First-principles data

At the MEAM (force field) level, MnFe₅Co [Cm, No. 8] (+1% (100) biaxial strain) shows a volume of 11.9 Å³ per atom.